## CH3N adsorbed on Al/Cu-terminated η2-CuAl(001) (axes b < c < a)
r²SCAN+rVV10//rev-vdW-DF2 results
remark: the same calculation in rev-vdW-DF2 missed its lab check
ΔE_f (vs. CH4(g), NH3(g), H2(g)): 0.88 eV

## zinc-blende GeSi (space group F-43m), interstitial F, ordered model, charge +1, no free-carrier scattering, 1e20 defects/cm³
r²SCAN + T-matrix and Boltzmann transport results
remark: this method missed its lab check on dopants that give free carriers; the real, disordered material conducts heat much less well; rough, as an atom is too loosely held to be harmonic; its structure depends on the supercell's size
lattice thermal conductivity κ_L at 200 K: 79.7 W/m-K
lattice thermal conductivity κ_L at 400 K: 50.6 W/m-K
lattice thermal conductivity κ_L at 600 K: 37.9 W/m-K

## first intermediate in the aqueous cleavage of the Si-N bond of Si(OSiH3)2(NH2)-NHSiH3 (a cluster model of silicon oxynitride) by HF with H3PO4, 3 further explicit waters, etchant at 1 mol/L, its parts already together, associative path; at this point: adduct
ωB97M-V/SMD//B3LYP-D4 results
Wiberg bond index of the Si–N bond to the leaving group: 0.80
net atomic charge of the silicon centre from intrinsic atomic orbitals: 1.80 e
intrinsic atomic orbital (IAO) charge of the departing nitrogen: -1.17 e

## the aqueous cleavage of the Sc-O bond of Sc(OH)2(H2O)-OSi(OH)3 (a cluster model of a silicate of Sc) by water, 3 further explicit waters, in pure water, hydrolysis
LC-ωPBE-D3(BJ)/SMD//B3LYP-D4 results
remark: this method missed its lab check; includes the metal's uptake of water; the metal may hold too few waters; forms with a further bridge, which can be much lower, were left out
G_rel of the reactant complex (RC) at 25 °C, with the infinitely separated reactants set to zero: -45.7 kJ mol⁻¹
Gibbs energy of the activated complex for scandium–oxygen bond rupture minus that of the isolated reactants at 25 °C: 7.2 kJ mol⁻¹
free energy of the product complex with respect to the isolated reactants at 25 °C: -26.5 kJ mol⁻¹

## attack of aqueous OH⁻ on the SiGe cluster model Ge(SiH3)2(OH)-GeH3 with cleavage of the Ge–Ge bond, extra explicit waters: 3, etchant: 1 M, mechanism: associative
PBE0-D3(BJ)/SMD//B3LYP-D4 results
remark: this method missed its lab check; the change with temperature is unreliable; ωB97M-V's barriers for Ge and SiGe are far above those from measured etch rates
base-10 logarithm of the per-bond Eyring rate in s⁻¹ at 80 °C and an etchant concentration of 1 mol L⁻¹: -1.0

## ligand-exchange pathway from GeH3Cl + AlH3 to GeH4 + AlH2Cl in the gas phase
transition-state theory with Eckart tunneling on PBE0-D3(BJ)//ωB97X-D3(BJ) results
remark: not checked against measurements; overstated, as the saddle lies below the reactants
log10 of the bimolecular rate constant in cm³/(molecule·s) at 100 °C (high-pressure limit): -11.2
log10 of the bimolecular rate constant in cm³/(molecule·s) at 200 °C (high-pressure limit): -11.5
log10 of the bimolecular rate constant in cm³/(molecule·s) at 300 °C (high-pressure limit): -11.7
log10 of the bimolecular rate constant in cm³/(molecule·s) at 400 °C (high-pressure limit): -11.8

## zinc-blende GaAs (space group F-43m), As on Ga's site next to a vacancy of Ga, charge 0, spin 1/2, about C1 symmetry, nucleus: As with 3 Ga at 2.43 to 2.46 Å, with the most spin
r²SCAN on HSE06 geometries results
remark: probably depends on the cell's size
∫(ρ↑ − ρ↓) dV over the atom's Voronoi cell: 0.409 electrons

## cubic Mo3Si (space group No. 223), self-supporting film (orientation (100), thickness 0.92 nm), 7 atomic planes, Mo/Si termination top and bottom
RPBE on rescaled r²SCAN geometries results
N(E_F): 0.751 states/(eV atom)

## rock-salt MgO, B_Mg–B_Mg pair, charge +2, Ci symmetry, local vibrational mode: the highest of 8, shared by the defect's B and B
HSE06 at r²SCAN's lattice results
remark: its lab check passed, but had no case like this
harmonic frequency ω: 1247 1/cm

## transition state of the gas-phase ligand exchange MoHCp(CO)3 + SiH3N(CH3)2 → Mo(N(CH3)2)Cp(CO)3 + SiH4, singlet PES
ωB97X-D3(BJ) results
distance between the Si and H atoms of the bond being made: 1.63 Å
MBO of the forming Si–H bond: 0.61

## ZnInGaO4 (space group R3m), Li on Zn's site, ordered model, charge -1, no free-carrier scattering, 1e20 defects/cm³, 300 K, relaxation-time approximation
HSE06 (partly with r²SCAN force constants) + T-matrix and Boltzmann transport results
remark: the same calculation in r2SCAN missed its lab check on dopants that give free carriers; the defect's scattering is probably a little low; the real, disordered material conducts heat much less well
phonon mean free path (MFP) at which cumulative κ reaches 50% of the total: 180 nm

## Ge(100)-(2×1), with one H on each dimer atom, band of the N-C stretch of CH3 bonded to N (mixed with the C-C stretch of CH3 bonded to C; the lower in wavenumber of 2 such; 3 modes per cell) at the reacting site after the step Ge-H* + Hf(NEtMe)4 → Ge-Hf(NEtMe)3* + HNEtMe, 1.3 nm² cell
rev-vdW-DF2 results
remark: not checked against measurements; the product may have lower forms
IR intensity per cell with the field normal to the surface: 15 km/mol